DFT results

niobium–hafnium neutral-atom pair in isolation, lowest-lying electronic state obtained | scalar-relativistic r²SCAN | energy of the HOMO with the atoms 1.4 Å apart -3.33 eV | energy of the HOMO with the atoms 1.5 Å apart -2.88 eV | energy of the HOMO with the atoms 1.6 Å apart -2.60 eV | energy of the HOMO with the atoms 1.8 Å apart -3.72 eV | energy of the HOMO with the atoms 2 Å apart -3.49 eV | energy of the HOMO with the atoms 2.2 Å apart -3.27 eV
sulfur–gallium neutral-atom pair in isolation, lowest-lying electronic state obtained | scalar-relativistic r²SCAN | energy of the HOMO with the atoms 0.5 Å apart -2.21 eV | energy of the HOMO with the atoms 0.6 Å apart -1.37 eV | energy of the HOMO with the atoms 0.7 Å apart -2.41 eV | energy of the HOMO with the atoms 0.8 Å apart -3.09 eV | energy of the HOMO with the atoms 0.9 Å apart -3.56 eV | energy of the HOMO with the atoms 1 Å apart -3.94 eV
argon–rhenium neutral-atom pair in isolation, lowest-lying electronic state obtained | scalar-relativistic r²SCAN | energy of the HOMO with the atoms 3.5 Å apart -4.77 eV
an isolated pair of neutral O and Ca atoms, lowest electronic state found | scalar-relativistic r²SCAN | energy of the HOMO with the atoms 0.8 Å apart -2.39 eV | energy of the HOMO with the atoms 0.9 Å apart -2.39 eV | energy of the HOMO with the atoms 1 Å apart -2.40 eV | energy of the HOMO with the atoms 1.1 Å apart -2.46 eV | energy of the HOMO with the atoms 1.2 Å apart -2.72 eV | energy of the HOMO with the atoms 1.3 Å apart -3.14 eV
zirconium–mercury neutral-atom pair in isolation, lowest-lying electronic state obtained | scalar-relativistic r²SCAN | energy of the HOMO with the atoms 1.4 Å apart -4.23 eV | energy of the HOMO with the atoms 1.5 Å apart -4.23 eV | energy of the HOMO with the atoms 1.6 Å apart -4.19 eV | energy of the HOMO with the atoms 1.8 Å apart -4.02 eV | energy of the HOMO with the atoms 2 Å apart -3.90 eV | energy of the HOMO with the atoms 2.2 Å apart -3.75 eV
fluorine–rhenium neutral-atom pair in isolation, lowest-lying electronic state obtained | scalar-relativistic r²SCAN | energy of the HOMO with the atoms 1.1 Å apart -4.39 eV | energy of the HOMO with the atoms 1.2 Å apart -4.25 eV | energy of the HOMO with the atoms 1.3 Å apart -4.24 eV | energy of the HOMO with the atoms 1.4 Å apart -4.48 eV | energy of the HOMO with the atoms 1.5 Å apart -4.80 eV | energy of the HOMO with the atoms 1.6 Å apart -4.87 eV
titanium–tellurium neutral-atom pair in isolation, lowest-lying electronic state obtained | scalar-relativistic r²SCAN | energy of the HOMO with the atoms 1.2 Å apart -3.77 eV | energy of the HOMO with the atoms 1.3 Å apart -3.42 eV | energy of the HOMO with the atoms 1.4 Å apart -3.61 eV | energy of the HOMO with the atoms 1.5 Å apart -4.00 eV | energy of the HOMO with the atoms 1.6 Å apart -4.15 eV | energy of the HOMO with the atoms 1.8 Å apart -4.13 eV
sodium–calcium neutral-atom pair in isolation, lowest-lying electronic state obtained | scalar-relativistic r²SCAN | energy of the HOMO with the atoms 0.125 Å apart -3.15 eV | energy of the HOMO with the atoms 0.15 Å apart -2.94 eV | energy of the HOMO with the atoms 0.2 Å apart -2.33 eV | energy of the HOMO with the atoms 0.25 Å apart -3.58 eV | energy of the HOMO with the atoms 0.3 Å apart -4.47 eV | energy of the HOMO with the atoms 0.35 Å apart -5.11 eV
arsenic–xenon neutral-atom pair in isolation, lowest-lying electronic state obtained | scalar-relativistic r²SCAN | energy of the HOMO with the atoms 0.7 Å apart -3.27 eV | energy of the HOMO with the atoms 0.8 Å apart -2.87 eV | energy of the HOMO with the atoms 0.9 Å apart -2.97 eV | energy of the HOMO with the atoms 1 Å apart -3.11 eV | energy of the HOMO with the atoms 1.1 Å apart -3.24 eV | energy of the HOMO with the atoms 1.2 Å apart -3.36 eV
niobium–platinum neutral-atom pair in isolation, lowest-lying electronic state obtained | scalar-relativistic r²SCAN | energy of the HOMO with the atoms 0.35 Å apart -2.22 eV | energy of the HOMO with the atoms 0.4 Å apart -2.08 eV | energy of the HOMO with the atoms 0.45 Å apart -2.49 eV | energy of the HOMO with the atoms 0.5 Å apart -3.53 eV | energy of the HOMO with the atoms 0.6 Å apart -2.55 eV | energy of the HOMO with the atoms 0.7 Å apart -3.63 eV
isolated Zr⁰–Zr⁰ atom pair, lowest-lying electronic state obtained | scalar-relativistic r²SCAN | energy of the HOMO with the atoms 0.3 Å apart -3.96 eV | energy of the HOMO with the atoms 0.4 Å apart -1.29 eV | energy of the HOMO with the atoms 0.45 Å apart -5.42 eV | energy of the HOMO with the atoms 0.5 Å apart -5.93 eV | energy of the HOMO with the atoms 0.6 Å apart -5.89 eV | energy of the HOMO with the atoms 0.7 Å apart -5.80 eV
neon–vanadium neutral-atom pair in isolation, lowest-lying electronic state obtained | scalar-relativistic r²SCAN | energy of the HOMO with the atoms 1.5 Å apart -2.47 eV | energy of the HOMO with the atoms 1.6 Å apart -2.44 eV | energy of the HOMO with the atoms 1.8 Å apart -2.50 eV | energy of the HOMO with the atoms 2 Å apart -2.60 eV | energy of the HOMO with the atoms 2.2 Å apart -2.67 eV | energy of the HOMO with the atoms 2.4 Å apart -2.72 eV
technetium–iodine neutral-atom pair in isolation, lowest-lying electronic state obtained | scalar-relativistic r²SCAN | energy of the HOMO with the atoms 1.4 Å apart -4.67 eV | energy of the HOMO with the atoms 1.5 Å apart -4.45 eV | energy of the HOMO with the atoms 1.6 Å apart -4.42 eV | energy of the HOMO with the atoms 1.8 Å apart -4.58 eV | energy of the HOMO with the atoms 2 Å apart -4.34 eV | energy of the HOMO with the atoms 2.2 Å apart -4.23 eV
strontium–bismuth neutral-atom pair in isolation, lowest-lying electronic state obtained | scalar-relativistic r²SCAN | energy of the HOMO with the atoms 1.4 Å apart -3.40 eV | energy of the HOMO with the atoms 1.5 Å apart -3.39 eV | energy of the HOMO with the atoms 1.6 Å apart -3.38 eV | energy of the HOMO with the atoms 1.8 Å apart -3.40 eV | energy of the HOMO with the atoms 2 Å apart -3.55 eV | energy of the HOMO with the atoms 2.2 Å apart -3.87 eV
carbon–cadmium neutral-atom pair in isolation, lowest-lying electronic state obtained | scalar-relativistic r²SCAN | energy of the HOMO with the atoms 1.6 Å apart -5.91 eV | energy of the HOMO with the atoms 1.8 Å apart -5.88 eV | energy of the HOMO with the atoms 2 Å apart -5.70 eV
lithium–titanium neutral-atom pair in isolation, lowest-lying electronic state obtained | scalar-relativistic r²SCAN | energy of the HOMO with the atoms 2.2 Å apart -3.10 eV
manganese–osmium neutral-atom pair in isolation, lowest-lying electronic state obtained | scalar-relativistic r²SCAN | energy of the HOMO with the atoms 1.3 Å apart -3.75 eV | energy of the HOMO with the atoms 1.4 Å apart -3.85 eV | energy of the HOMO with the atoms 1.5 Å apart -3.96 eV | energy of the HOMO with the atoms 1.6 Å apart -4.06 eV | energy of the HOMO with the atoms 1.8 Å apart -4.22 eV | energy of the HOMO with the atoms 2 Å apart -3.96 eV
technetium–lanthanum neutral-atom pair in isolation, lowest-lying electronic state obtained | scalar-relativistic r²SCAN | energy of the HOMO with the atoms 1.4 Å apart -4.14 eV | energy of the HOMO with the atoms 1.5 Å apart -3.47 eV | energy of the HOMO with the atoms 1.6 Å apart -2.99 eV | energy of the HOMO with the atoms 1.8 Å apart -2.42 eV | energy of the HOMO with the atoms 2 Å apart -3.17 eV
an isolated pair of neutral Ne and Tc atoms, lowest electronic state found | scalar-relativistic r²SCAN | energy of the HOMO with the atoms 1.8 Å apart -3.73 eV | energy of the HOMO with the atoms 2 Å apart -3.61 eV | energy of the HOMO with the atoms 2.2 Å apart -3.55 eV | energy of the HOMO with the atoms 2.4 Å apart -3.53 eV | energy of the HOMO with the atoms 2.6 Å apart -3.53 eV | energy of the HOMO with the atoms 2.8 Å apart -3.55 eV
chlorine–cesium neutral-atom pair in isolation, lowest-lying electronic state obtained | scalar-relativistic r²SCAN | energy of the HOMO with the atoms 2 Å apart -3.97 eV | energy of the HOMO with the atoms 2.2 Å apart -4.75 eV | energy of the HOMO with the atoms 2.4 Å apart -5.17 eV
palladium–lutetium neutral-atom pair in isolation, lowest-lying electronic state obtained | scalar-relativistic r²SCAN | energy of the HOMO with the atoms 0.35 Å apart -4.01 eV | energy of the HOMO with the atoms 0.4 Å apart -2.61 eV | energy of the HOMO with the atoms 0.45 Å apart -3.43 eV | energy of the HOMO with the atoms 0.5 Å apart -3.37 eV | energy of the HOMO with the atoms 0.6 Å apart -3.10 eV | energy of the HOMO with the atoms 0.7 Å apart -3.63 eV
silicon–vanadium neutral-atom pair in isolation, lowest-lying electronic state obtained | scalar-relativistic r²SCAN | energy of the HOMO with the atoms 0.45 Å apart -3.86 eV | energy of the HOMO with the atoms 0.5 Å apart -4.36 eV | energy of the HOMO with the atoms 0.6 Å apart -4.79 eV | energy of the HOMO with the atoms 0.7 Å apart -4.00 eV | energy of the HOMO with the atoms 0.8 Å apart -3.91 eV | energy of the HOMO with the atoms 0.9 Å apart -3.44 eV
strontium–antimony neutral-atom pair in isolation, lowest-lying electronic state obtained | scalar-relativistic r²SCAN | energy of the HOMO with the atoms 0.7 Å apart -4.16 eV | energy of the HOMO with the atoms 0.8 Å apart -3.73 eV | energy of the HOMO with the atoms 0.9 Å apart -3.60 eV | energy of the HOMO with the atoms 1 Å apart -3.45 eV | energy of the HOMO with the atoms 1.1 Å apart -3.16 eV | energy of the HOMO with the atoms 1.2 Å apart -2.77 eV
tin–mercury neutral-atom pair in isolation, lowest-lying electronic state obtained | scalar-relativistic r²SCAN | energy of the HOMO with the atoms 2.6 Å apart -4.41 eV
aluminum–antimony neutral-atom pair in isolation, lowest-lying electronic state obtained | scalar-relativistic r²SCAN | energy of the HOMO with the atoms 0.6 Å apart -2.38 eV | energy of the HOMO with the atoms 0.7 Å apart -5.77 eV | energy of the HOMO with the atoms 0.8 Å apart -6.95 eV | energy of the HOMO with the atoms 0.9 Å apart -7.11 eV | energy of the HOMO with the atoms 1 Å apart -7.22 eV | energy of the HOMO with the atoms 1.1 Å apart -7.18 eV
manganese–zirconium neutral-atom pair in isolation, lowest-lying electronic state obtained | scalar-relativistic r²SCAN | energy of the HOMO with the atoms 2 Å apart -3.41 eV
oxygen–magnesium neutral-atom pair in isolation, lowest-lying electronic state obtained | scalar-relativistic r²SCAN | energy of the HOMO with the atoms 0.07 Å apart -2.36 eV | energy of the HOMO with the atoms 0.1 Å apart -2.28 eV | energy of the HOMO with the atoms 0.125 Å apart -1.96 eV | energy of the HOMO with the atoms 0.15 Å apart -3.56 eV | energy of the HOMO with the atoms 0.2 Å apart -9.90 eV | energy of the HOMO with the atoms 0.25 Å apart -8.83 eV
an isolated pair of neutral Cd and Hf atoms, lowest electronic state found | scalar-relativistic r²SCAN | energy of the HOMO with the atoms 1.5 Å apart -4.46 eV | energy of the HOMO with the atoms 1.6 Å apart -4.32 eV | energy of the HOMO with the atoms 1.8 Å apart -3.98 eV | energy of the HOMO with the atoms 2 Å apart -3.67 eV | energy of the HOMO with the atoms 2.2 Å apart -4.26 eV | energy of the HOMO with the atoms 2.4 Å apart -4.30 eV
an isolated pair of neutral W and Pb atoms, lowest electronic state found | scalar-relativistic r²SCAN | energy of the HOMO with the atoms 1 Å apart -4.93 eV | energy of the HOMO with the atoms 1.1 Å apart -4.80 eV | energy of the HOMO with the atoms 1.2 Å apart -5.52 eV | energy of the HOMO with the atoms 1.3 Å apart -5.21 eV | energy of the HOMO with the atoms 1.4 Å apart -4.30 eV | energy of the HOMO with the atoms 1.5 Å apart -4.56 eV
beryllium–rhenium neutral-atom pair in isolation, lowest-lying electronic state obtained | scalar-relativistic r²SCAN | energy of the HOMO with the atoms 0.15 Å apart -5.63 eV | energy of the HOMO with the atoms 0.2 Å apart -5.26 eV | energy of the HOMO with the atoms 0.25 Å apart -6.27 eV | energy of the HOMO with the atoms 0.3 Å apart -6.47 eV | energy of the HOMO with the atoms 0.35 Å apart -6.13 eV | energy of the HOMO with the atoms 0.4 Å apart -5.41 eV
sulfur–titanium neutral-atom pair in isolation, lowest-lying electronic state obtained | scalar-relativistic r²SCAN | energy of the HOMO with the atoms 0.45 Å apart -3.90 eV | energy of the HOMO with the atoms 0.5 Å apart -4.51 eV | energy of the HOMO with the atoms 0.6 Å apart -5.28 eV | energy of the HOMO with the atoms 0.7 Å apart -5.25 eV | energy of the HOMO with the atoms 0.8 Å apart -4.69 eV | energy of the HOMO with the atoms 0.9 Å apart -3.72 eV
nitrogen–selenium neutral-atom pair in isolation, lowest-lying electronic state obtained | scalar-relativistic r²SCAN | energy of the HOMO with the atoms 1.5 Å apart -4.80 eV